| formula | system | theory | result |
|---|---|---|---|
| the intermediate in the aqueous oxidation of the Ge-Ge bond of Ge(OH)3-GeH3 (a cluster model of germanium) by H2O2 with HF | 3 further explicit waters, etchant at 1 mol/L, its parts already together, multistep oxidation; at this point: with the bond broken and nothing in its place | B3LYP-D4/C-PCM | Ge–Ge distance to the leaving group 5.566 Å |
| the intermediate in the aqueous cleavage of the Ge-Ge bond of Ge(OH)F2-GeH3 (a cluster model of germanium) by HF | 3 further explicit waters, etchant at 1 mol/L, associative path; at this point: adduct | B3LYP-D4/C-PCM | Ge–Ge distance to the leaving group 2.437 Å |
| intermediate in the aqueous cleavage of the Ge-Ge bond of Ge(GeH3)3-GeH3 (a cluster model of germanium) by OH⁻ with N(CH3)4⁺ | 3 further explicit waters, etchant at 1 mol/L, its parts already together, direct path with no adduct; at this point: with the bond broken and a new group on the center | B3LYP-D4/C-PCM | Ge–Ge distance to the leaving group 4.412 Å; Ge–O distance to the incoming group 1.853 Å; ∠(new bond, bond to LG) 44 ° |
| intermediate in the aqueous cleavage of the Ge-Ge bond of Ge(SiH3)2(OH)-GeH3 (a cluster model of SiGe) by HF2⁻ | 3 further explicit waters, etchant at 1 mol/L, direct path with no adduct; at this point: with the bond broken and a new group on the center | B3LYP-D4/C-PCM | Ge–Ge distance to the leaving group 3.884 Å; Ge–F distance to the incoming group 1.842 Å; ∠(new bond, bond to LG) 174 ° |